## Br6SrZr (space group C2/m)
r²SCAN+rVV10 shifted to the HSE06 gap results
zero-frequency electronic refractive index: 1.95
ion-clamped dielectric constant: 3.80
refractive index at a wavelength of 589 nm: 2.03
long-wavelength Δn: 0.033
birefringence Δn at 589 nm: 0.042
V-number: 16

## F3ORbV (space group Pbam)
r²SCAN+U shifted to the HSE06 gap results
zero-frequency electronic refractive index: 1.57
ion-clamped dielectric constant: 2.48
refractive index at a wavelength of 589 nm: 1.59
long-wavelength Δn: 0.157
birefringence Δn at 589 nm: 0.169
V-number: 49

## Br6LaSnTl (space group P-31c)
r²SCAN+rVV10 shifted to the HSE06 gap results
zero-frequency electronic refractive index: 2.00
ion-clamped dielectric constant: 4.01
refractive index at a wavelength of 589 nm: 2.08
long-wavelength Δn: 0.053
birefringence Δn at 589 nm: 0.062
V-number: 17

## SrPtCl6 (space group R-3m)
r²SCAN+rVV10 shifted to the HSE06 gap results
zero-frequency electronic refractive index: 2.14
ion-clamped dielectric constant: 4.58
refractive index at a wavelength of 589 nm: 2.28
long-wavelength Δn: 0.143
birefringence Δn at 589 nm: 0.176
V-number: 9.1